{"compound": "bare β-Si3N4 (10-10) surface", "system": "surface N atom (bonded to 2 Si, and to Hf of the adsorbate; level with the adsorbate-free surface's top heavy atom; one of 2 alike) beside reacted HfCl4 (split into Cl2Hf (on N and Si) and 2 × Cl (on Si)), coverage 0.76 per nm²", "method": "r2SCAN+rVV10", "remark": "other products may be lower", "shortest bond length N-Si [Å]": 1.73, "longest bond length N-Si [Å]": 1.74, "bond length N-Hf (to the adsorbate) [Å]": 2.01}